Computed values

| Crystal | Space group | System | Functional | Remark | Result |
|---|---|---|---|---|---|
| monoclinic ZrO<sub>2</sub> | P2<sub>1</sub>/c | interstitial Na (Na<sub>i</sub>) diffusion, q = +1 | HSE06 | - | migration energy in the (-1 0 2) plane 2.42 eV |
| CaMg2 | P63/mmc | Mg migration by the interstitial mechanism, path: the easiest | r²SCAN on a learned potential's paths | - | migration barrier 0.11 eV |
| rutile GeO<sub>2</sub> | P4<sub>2</sub>/mnm | interstitial Hf (Hf<sub>i</sub>) diffusion, q = +2 | r2SCAN | At the lowest form or the saddle a carrier is only weakly bound, and spreads over much of the supercell | migration energy in the (0 0 1) plane 2.86 eV; upper limit of the migration energy for three-dimensional diffusion 3.15 eV |
| β-Ga<sub>2</sub>O<sub>3</sub> | - | interstitial Zr (Zr<sub>i</sub>) diffusion, q = +4 | RPA+ on HSE06's orbitals | In r2SCAN a form with the displaced host atom further from the guest, or the host further rearranged, lies up to 0.2 eV below the lowest compact form; r2SCAN's value in the smaller cell, where this and the later corrections are taken, differs from the larger cell's by 0.21 eV; this method missed its lab check | E<sub>mig</sub> for diffusion along [0 1 0] 1.43 eV |
| polar orthorhombic HfO<sub>2</sub> | - | interstitial Cr (Cr<sub>i</sub>) diffusion, q = +3, unpaired electrons: 3 | HSE06 | this method missed its lab check | E<sub>mig</sub> for diffusion along [0 0 1] 3.53 eV |
| garnet Y<sub>3</sub>Al<sub>5</sub>O<sub>12</sub> | - | migration of the N<sub>O</sub>–V<sub>O</sub> pair, q = +1 | r2SCAN | this method missed its lab check | energy barrier for migration in three dimensions 1.43 eV |
| ZnO | - | interstitial In (In<sub>i</sub>) diffusion, q = +3 | RPA+ on r²SCAN's orbitals | r2SCAN's barrier changed by +0.34 eV from the smaller supercell to the larger, so it may not be converged in the cell's size; this method missed its lab check | diffusion barrier in the (0 0 1) plane 1.50 eV |
| zinc-blende BeS | F-43m | Be vacancy migration, ion charge: 2, path: the easiest | r²SCAN on a learned potential's paths | - | migration barrier 1.65 eV |
| bixbyite Y<sub>2</sub>O<sub>3</sub> | Ia-3 | interstitial Fe (Fe<sub>i</sub>) diffusion, q = 0, unpaired electrons: 2 | r2SCAN | - | 3D migration energy barrier E<sub>m</sub> 0.90 eV |
| hexagonal BN | - | interstitial H (H<sub>i</sub>) diffusion, q = +1 | RPA+ on HSE06's orbitals | this method missed its lab check | diffusion barrier in the (0 0 1) plane 0.85 eV |
| GaAs | - | interstitial Sn (Sn<sub>i</sub>) diffusion, q = +2 | r2SCAN | - | energy barrier for migration in three dimensions 1.25 eV |
| rock-salt LiBr | - | Li vacancy migration, q = -1 | HSE06 | - | migration barrier for the shortest hop (3.87 Å) 0.31 eV |
| orthorhombic Si<sub>2</sub>N<sub>2</sub>O | - | interstitial Fe (Fe<sub>i</sub>) diffusion, q = 0, unpaired electrons: 2 | r2SCAN | this method missed its lab check | E<sub>mig</sub> for diffusion along [0 0 1] 0.48 eV |
| bixbyite Sc<sub>2</sub>O<sub>3</sub> | Ia-3 | interstitial Sn (Sn<sub>i</sub>) diffusion, q = 0 | r2SCAN | - | 3D migration energy barrier E<sub>m</sub> 2.50 eV |
| wurtzite BeO | P6<sub>3</sub>mc | interstitial Ti (Ti<sub>i</sub>) diffusion, q = +2, unpaired electrons: 2 | HSE06 | - | migration energy in the (0 0 1) plane 1.11 eV |
| zinc-blende ZnS | F-43m | interstitial Pt (Pt<sub>i</sub>) diffusion, q = 0 | HSE06 | - | 3D migration energy barrier E<sub>m</sub> 1.04 eV |
| W | - | interstitial O (O<sub>i</sub>) diffusion | r2SCAN | - | 3D migration energy barrier E<sub>m</sub> 0.14 eV |
| YOF | R-3m | In migration by the interstitial mechanism, rhombohedral, charge +1 | r2SCAN | - | migration energy in the (0 0 1) plane 1.46 eV; upper limit of the migration energy for three-dimensional diffusion 2.78 eV |
| Ag3PS4 | P-43n | Ag migration by the vacancy mechanism, charge: 1, path: the easiest | HSE06 on a learned potential's paths | - | migration barrier 0.14 eV |
| orthorhombic Sc<sub>2</sub>InO | Cmcm | interstitial O (O<sub>i</sub>) diffusion, path: the easiest | r²SCAN on a learned potential's paths | - | migration barrier 1.20 eV |
| β-Si<sub>3</sub>N<sub>4</sub> | - | interstitial Ag (Ag<sub>i</sub>) diffusion, q = 0, unpaired electrons: 1 | RPA+ on HSE06's orbitals | The program warned of lost_moment; this method missed its lab check | E<sub>mig</sub> for diffusion along [0 0 1] 0.06 eV |
| AlAs | - | interstitial P (P<sub>i</sub>) diffusion, q = -1 | HSE06 | - | 3D migration energy barrier E<sub>m</sub> 1.04 eV |
| bulk 2H-WSe<sub>2</sub> | - | interstitial Co (Co<sub>i</sub>) diffusion, q = 0, unpaired electrons: 1 | HSE06 | At the lowest form or the saddle a carrier is only weakly bound, and spreads over much of the supercell; this method missed its lab check | diffusion barrier in the (0 0 1) plane 0.87 eV |
| anatase TiO<sub>2</sub> | I4<sub>1</sub>/amd | interstitial Fe (Fe<sub>i</sub>) diffusion, q = +3, unpaired electrons: 5 | r2SCAN | - | 3D migration energy barrier E<sub>m</sub> 0.77 eV |